Computed values

formula	symmetry	case	theory	surface energy [J/m2]
monoclinic Cu2HgGeSTe3	Cm	(010) surface, slab thickness = 8.5 Å	PET-MAD-S 1.6 (machine-learned potential)	0.4
orthorhombic PtAl3	Pnma	(110) surface, slab thickness = 7.6 Å	MACE-MPA-0 (machine-learned potential)	1.1